Computed values

[r2SCAN+rVV10] tetragonal Fe₇Ir (No. 139), (100) slab, 8.0 Å film (remark: doubtful: it includes the strain energy of another functional's geometry): γ_surf = 2.84 J/m^2
[BEEF-vdW] MnAg4Pt4 (Cm): mean density of states in a window of roughly ±0.4 eV centred on E_F = 0.502 states/eV per atom, spin polarization ratio near the Fermi energy = 2.98 %, highest spin magnetic moment among all atomic sites = 3.897 μB